Simulation summary

scalar-relativistic CCSD(T) predicts that a pair of neutral Ga and Se atoms in vacuum (lowest electronic state found, head-on collision, by centre-of-mass energy) (remark: not checked against measurements) has a turning-point distance for a collision energy of 1 eV of 1.694 angstrom, a turning-point distance for a collision energy of 3 eV of 1.627 angstrom, a turning-point distance for a collision energy of 10 eV of 1.477 angstrom, a turning-point distance for a collision energy of 30 eV of 1.273 angstrom, a turning-point distance for a collision energy of 100 eV of 1.016 angstrom and a turning-point distance for a collision energy of 300 eV of 0.802 angstrom.
scalar-relativistic MP2 gives a pair of neutral Be and Rh atoms in vacuum (lowest electronic state found, head-on collision, by centre-of-mass energy) (remark: not checked against measurements) a turning-point distance for a collision energy of 1000 eV of 0.3558 angstrom and a turning-point distance for a collision energy of 3000 eV of 0.2181 angstrom.